Simulation summary

| crystal | space group | theory | V/N [A^3/atom] |
|---|---|---|---|
| orthorhombic Sc2B3C | Cmcm | r²SCAN | 10.4 |